Experiment gives AlN (P63mc) a thermal conductivity of 170 W/(m K) (manufacturer's data). Within r²SCAN+rVV10, 2H-aluminum nitride (temperature: 300, grain: 20) is found to have a lattice contribution to the thermal conductivity at 300 K, maximized over direction (Boltzmann equation, r2SCAN functional) of 359.45 W m-1 K-1, a r2SCAN-BTE orientationally averaged lattice thermal conductivity at 300 K in the isotopically pure limit of 346.82 W m-1 K-1, a Γ<sub>4ph</sub>/Γ<sub>total</sub> of heat-carrying phonons at 300 K (r2SCAN, BTE) of 2.1 %, a phonon mean free path at which the normalized cumulative κ<sub>L</sub> reaches 0.5 (BTE with r2SCAN, T = 300 K) of 279.5 nm, a r2SCAN-BTE κ<sub>l</sub> ∥ a at 300 K of 359.45 W m-1 K-1 and a lattice thermal cond. κ<sub>latt</sub> ∥ b (T = 300 K, r2SCAN, Boltzmann eq.) of 359.45 W m-1 K-1. cubic NiMg<sub>3</sub>O<sub>4</sub> in Pm-3m was studied in HSE06, on the structure from r²SCAN+U, where its high-frequency relative permittivity equals 3.54. orthorhombic CuRbTeSe<sub>3</sub> in P2<sub>1</sub>2<sub>1</sub>2<sub>1</sub> was studied in r²SCAN, where its volume per atom equals 29.2 Å³/atom. Within r²SCAN+rVV10, the (130) surface of LaBiO2Te in Cmcm is found to have a surface energy γ of 0.85 J m-2. Within phonons at Γ and the response to a field (r²SCAN+rVV10), cinnabar (HgS) in P3121 (temperature: 900, bands: hse06, carriers: electrons, doping: 19) is found to have an AMSET input static dielectric constant ε<sub>0</sub> of 16.9 and an effective polar-mode energy E<sub>po</sub> of 18 meV. CsZnInAs2 in C2/m was studied in HSE06+D3, where its magnetic moment equals 0.00 μ_B/atom. hexagonal Ge<sub>2</sub>ON<sub>2</sub> in P-62m was studied in r²SCAN, where its rigidity modulus equals 40 GPa and its Young's modulus E equals 106 GPa. Within r²SCANh, CaCN2 in R-3m is found to have a computed bandgap energy of 4.67 eV. Within r²SCAN, the (201) surface of tetragonal Ga<sub>6</sub>La in P4/mmm is found to have a work function of 4.06 eV. Within an independent-particle absorption spectrum (r²SCAN, shifted to HSE06's gap), orthorhombic AuPt<sub>2</sub>ZrHfYSb<sub>4</sub> in I2<sub>1</sub>2<sub>1</sub>2<sub>1</sub> is found to have a computed absorption onset relative to the band gap of 0.19 eV, a Δn(589 nm) of 0.543 and an index of refraction at 589 nm of 4.93. chalcopyrite copper gallium telluride was studied in strained cells' levels (r²SCAN, without spin-orbit coupling), where its valence-band deformation potential equals 2.4 eV. orthorhombic AgNaAs<sub>2</sub> in Pna2<sub>1</sub> was studied in HSE06, where its computed lowest direct bandgap equals 1.10 eV and its volumetric mass density equals 4.82 g/cm³.